Relaxed structures from a DFT study of Cr at the (21-31) twin boundary in hcp Ru

They can include metastable forms and reference structures, such as a clean host or a free molecule. Learned potentials proposed many of the starting structures, and made any amorphous part.

A slab (CrRu167, net moment 1.3 μB), relaxed in r2SCAN with the first 24 atoms held:
168
Lattice="8.6692 6.1701 0 -6.474 6.1701 0 0 0 36.56" pbc="T T F"
Ru -3.426 5.297 16.71
Ru 1.621 5.297 16.71
Ru 6.669 5.297 16.71
Ru -2.357 2.965 16.772
Ru 2.691 2.965 16.772
Ru 1.265 9.135 16.772
Ru 0.242 3.263 17.549
Ru -1.184 9.433 17.549
Ru 3.864 9.433 17.549
Ru -5.107 6.9 17.895
Ru -0.059 6.9 17.895
Ru 4.989 6.9 17.895
Ru -2.416 6.271 18.692
Ru 2.632 6.271 18.692
Ru 7.679 6.271 18.692
Ru -1.924 2.556 19.03
Ru 3.123 2.556 19.03
Ru 1.697 8.726 19.03
Ru -0.541 4.71 19.712
Ru 4.506 4.71 19.712
Ru 3.08 10.88 19.712
Ru 0.541 2.297 19.809
Ru -0.885 8.467 19.809
Ru 4.162 8.467 19.809
Ru -5.608 5.984 6.496
Ru -0.558 5.985 6.494
Ru 4.486 5.988 6.494
Ru 0.581 3.578 6.623
Ru -0.849 9.741 6.618
Ru 4.19 9.738 6.617
Ru -1.927 3.941 7.257
Ru 3.121 3.945 7.255
Ru 1.693 10.115 7.256
Ru -0.893 1.53 7.419
Ru -2.325 7.699 7.422
Ru 2.72 7.699 7.425
Ru 1.644 1.749 8.11
Ru 0.217 7.921 8.115
Ru 5.267 7.924 8.111
Ru -3.783 5.563 8.196
Ru 1.264 5.564 8.198
Ru 6.31 5.567 8.197
Ru -1.263 5.819 8.943
Ru 3.785 5.819 8.943
Ru 2.359 11.99 8.944
Ru -0.165 3.41 9.082
Ru -1.592 9.583 9.081
Ru 3.455 9.583 9.081
Ru -2.701 3.725 9.814
Ru 2.347 3.725 9.815
Ru 0.919 9.895 9.814
Ru -3.04 7.486 9.977
Ru 2.008 7.487 9.979
Ru 7.055 7.487 9.978
Ru 0.909 1.616 10.703
Ru -0.518 7.786 10.702
Ru 4.531 7.787 10.702
Ru -4.492 5.385 10.828
Ru 0.556 5.386 10.828
Ru 5.604 5.386 10.828
Ru -1.967 5.671 11.559
Ru 3.081 5.671 11.559
Ru 1.655 11.841 11.559
Ru -0.89 3.261 11.706
Ru 4.158 3.26 11.706
Ru 2.732 9.431 11.706
Ru -3.419 3.568 12.402
Ru 1.629 3.568 12.401
Ru 0.202 9.739 12.402
Ru -3.765 7.316 12.572
Ru 1.282 7.316 12.572
Ru 6.33 7.316 12.571
Ru 0.184 1.429 13.315
Ru -1.242 7.599 13.315
Ru 3.805 7.599 13.315
Ru -5.232 5.205 13.444
Ru -0.184 5.205 13.444
Ru 4.863 5.206 13.444
Ru -2.7 5.504 14.168
Ru 2.348 5.505 14.168
Ru 7.395 5.505 14.168
Ru -1.617 3.084 14.281
Ru 3.431 3.084 14.281
Ru 2.004 9.254 14.281
Ru 0.881 3.382 14.972
Ru -0.545 9.553 14.972
Ru 4.503 9.553 14.972
Ru -4.456 7.173 15.223
Ru 0.592 7.173 15.223
Ru 5.639 7.173 15.223
Ru -0.496 1.285 15.956
Ru -0.885 5.069 16.049
Ru 4.163 5.07 16.049
Ru -1.922 7.455 15.956
Ru 3.125 7.455 15.956
Ru 2.737 11.24 16.049
Ru -3.024 4.407 20.519
Ru 2.024 4.407 20.518
Ru 0.597 10.577 20.518
Ru -4.125 6.785 20.628
Ru 0.923 6.786 20.628
Ru 5.971 6.786 20.628
Ru -0.169 0.356 21.377
Ru -1.595 6.526 21.378
Ru 3.453 6.526 21.377
Ru -1.253 2.748 21.596
Ru 3.794 2.748 21.593
Ru 2.368 8.918 21.593
Ru 1.266 2.453 22.278
Ru -0.16 8.624 22.277
Ru 4.887 8.623 22.279
Ru -4.869 4.862 22.369
Ru 0.178 4.862 22.368
Ru 5.226 4.862 22.37
Ru -2.346 4.566 23.112
Ru 2.701 4.566 23.11
Ru 1.276 10.735 23.111
Ru -3.411 6.968 23.263
Ru 1.637 6.968 23.259
Ru 6.683 6.968 23.259
Ru 0.538 0.504 23.982
Ru -0.887 6.673 23.98
Ru 4.16 6.674 23.983
Ru -0.537 2.927 24.156
Ru -1.963 9.094 24.152
Ru 3.082 9.094 24.153
Ru 1.99 2.625 24.86
Ru 0.566 8.792 24.86
Ru 5.61 8.794 24.861
Ru -4.139 5.032 24.993
Ru 0.911 5.029 24.994
Ru 5.959 5.029 24.989
Ru -1.616 4.744 25.733
Ru 3.437 4.739 25.726
Ru 2.009 10.912 25.73
Ru -2.682 7.143 25.863
Ru 2.362 7.138 25.867
Ru 7.413 7.145 25.865
Ru -0.164 6.845 26.584
Ru 4.89 6.843 26.581
Ru -5.208 6.851 26.583
Ru 0.174 3.08 26.736
Ru -1.244 9.256 26.746
Ru 3.799 9.255 26.747
Ru -2.333 2.769 27.475
Ru 2.712 2.772 27.483
Ru 1.282 8.945 27.477
Ru -3.434 5.175 27.61
Ru 1.622 5.194 27.606
Ru 6.669 5.18 27.616
Ru 4.14 4.925 28.346
Ru -0.516 1.126 28.447
Ru -0.903 4.92 28.368
Ru 3.098 7.289 28.449
Ru 2.721 11.094 28.357
Ru -1.956 7.29 28.454
Ru -4.474 7.041 29.137
Ru 5.607 7.042 29.134
Ru 0.562 7.055 29.138
Ru -0.475 9.472 29.304
Ru 4.568 9.468 29.297
Cr 0.923 3.3 29.35
Ru 3.454 2.958 29.94
Ru 2.015 9.105 29.947
Ru -1.637 2.932 29.958
Ru -2.711 5.342 30.069
Ru 2.32 5.331 30.064
Ru 7.379 5.353 30.066
